First-principles data

At the HSE06 level, AuAs (space group Imma) (remark: doubtful: it includes the strain energy of another functional's geometry) shows an enthalpy of formation of 0.09 eV atom⁻¹.